one Ni atom on a free-standing 1H-MoSe2 monolayer with a top-bottom Se vacancy pair at the closest possible separation; r²SCAN+rVV10 (remark: this method missed its lab check); binding strength at the deepest site, measured from the isolated atom (positive if bound) 3.89 eV; energy of the Ni atom at its global minimum site, bulk Ni as reference 0.95 eV; ΔE at the most stable site, relative to an adatom on the defect-free sheet -1.05 eV